Formula  Symmetry  Case  Method  on-site force constant of Ir along the softest direction [eV/Å²]  on-site force constant of Ir along the intermediate principal axis [eV/Å²]  Ir self-force constant along the stiffest principal axis [eV/Å²]
ZnInGaO4  R3m, No. 160  Ir_In defect, ordered structure, neutral charge state  HSE06 hybrid DFT  31.2  37.4  37.4